{"compound": "SnGe2", "space_group": "I-4m2", "system": "(100) surface, 4.2 Å film, hydrogen-capped", "method": "r2SCAN", "surface energy relative to the bulk and H2 molecules [J/m²]": 0.366}
{"compound": "ordered Ge0.25Si0.75(001) surface", "space_group": "Pmmn", "system": "10.9 Å film, hydrogen-capped", "method": "r2SCAN", "remark": "doubtful: the cell's symmetry or starting geometry may have kept it from a lower structure", "surface energy relative to the bulk and H2 molecules [J/m²]": 0.612}
{"compound": "hexagonal diamond Si(10-11) surface", "space_group": "P63/mmc", "system": "10.3 Å film, hydrogen-capped", "method": "r2SCAN", "surface energy relative to the bulk and H2 molecules [J/m²]": 0.320}
{"compound": "GeSi5", "space_group": "P2/c", "system": "(010) surface, 10.9 Å film, hydrogen-capped", "method": "PBEsol", "remark": "doubtful: the cell's symmetry or starting geometry may have kept it from a lower structure", "surface energy relative to the bulk and H2 molecules [J/m²]": 0.537}
{"compound": "4H-Ge(10-11) surface", "space_group": "P63/mmc", "system": "4.2 Å film, hydrogen-capped", "method": "PET-MAD-S 1.6 (machine-learned potential)", "surface energy relative to the bulk and H2 molecules [J/m²]": 0.478}
{"compound": "ordered Sn0.5Ge0.25Si0.25(010) surface", "space_group": "P21/m", "system": "6.4 Å film, hydrogen-capped", "method": "SevenNet-0+D3(BJ) (machine-learned potential)", "surface energy relative to the bulk and H2 molecules [J/m²]": 0.334}
{"compound": "SnGe3", "space_group": "P2/m", "system": "(100) surface, 20.5 Å film, hydrogen-capped", "method": "r2SCAN", "remark": "doubtful: a label or description may not fit the structure that was computed", "surface energy relative to the bulk and H2 molecules [J/m²]": 0.273}
{"compound": "ordered Si0.5Ge0.5(001) surface", "space_group": "Pnnm", "system": "7.9 Å film, hydrogen-capped", "method": "r2SCAN", "surface energy relative to the bulk and H2 molecules [J/m²]": 0.228}
{"compound": "Ge2Si(100) surface", "space_group": "C2", "system": "8.3 Å film, hydrogen-capped", "method": "r2SCAN", "remark": "doubtful: the cell isn't fully relaxed", "surface energy relative to the bulk and H2 molecules [J/m²]": 0.386}
{"compound": "Sn2SiGe3", "space_group": "I-4m2", "system": "(100) surface, 8.4 Å film, hydrogen-capped", "method": "LDA", "remark": "doubtful: it includes the strain energy of another functional's geometry", "surface energy relative to the bulk and H2 molecules [J/m²]": 0.298}
{"compound": "SiSn", "space_group": "Fmmm", "system": "(001) surface, 5.5 Å film, hydrogen-capped", "method": "HSE06", "remark": "doubtful: it includes the strain energy of another functional's geometry", "surface energy relative to the bulk and H2 molecules [J/m²]": 0.774}
{"compound": "SnGeSi4(100) surface", "space_group": "I-4m2", "system": "4.0 Å film, hydrogen-capped", "method": "r2SCAN", "surface energy relative to the bulk and H2 molecules [J/m²]": 0.198}
{"compound": "ordered Sn0.5Ge0.5(001) surface", "space_group": "Pmma", "system": "12.3 Å film, hydrogen-capped", "method": "r2SCAN", "surface energy relative to the bulk and H2 molecules [J/m²]": 0.863}
{"compound": "Ge5Si(010) surface", "space_group": "P21/m", "system": "6.0 Å film, hydrogen-capped", "method": "r2SCAN", "surface energy relative to the bulk and H2 molecules [J/m²]": 0.287}